According to r2SCAN meta-GGA, dilute-limit Nb incorporation in Sc2C (#164) has a Sc-site substitutional solution enthalpy of Nb of -0.08 eV, a heat of solution of niobium on the scandium sublattice at the solubility limit of 0.43 eV, a misfit volume of substitutional niobium on the scandium sublattice of -6.8 Å^3 and a Nb–vacancy binding energy for Nb on the Sc site of -0.58 eV.